r2SCAN gives Ti3C2As [P63/mmc] a net magnetization of 0.00 μ_B/atom.
r2SCAN gives yttrium magnesium sulfide (YMg2S3) [C2/m] a net magnetization of 0.00 μ_B/atom.
PBEsol predicts that Pt4Ba2Sb2S [P-3m1] has a net magnetization of 0.00 μ_B/atom.
r2SCAN+rVV10 predicts that Na2LiVO4 [Pc] has a net magnetization of 0.00 μ_B/atom.
r2SCAN+rVV10 predicts that CaCu5-type Ni5Y has a net magnetization of 0.31 μ_B/atom.
r2SCAN predicts that Na2Ge2O5 [P21/c] has a net magnetization of 0.00 μ_B/atom.
r2SCAN gives potassium molybdenum oxide (K2Mo4O13) [P6] a net magnetization of 0.00 μ_B/atom.
r2SCAN+rVV10 predicts that scheelite-type BiLiF4 has a net magnetization of 0.00 μ_B/atom.
r2SCAN predicts that sodium zinc scandium sulfide (NaZn3ScS5) [R3m] has a net magnetization of 0.00 μ_B/atom.
rev-vdW-DF2 predicts that strontium magnesium silicide (SrMgSi) [P4/nmm] has a net magnetization of 0.00 μ_B/atom.
HSE06 gives zircon-type ThGeO4 a net magnetization of 0.00 μ_B/atom.
r2SCAN+D4 gives La2GeBr2 [P-3m1] a net magnetization of 0.00 μ_B/atom.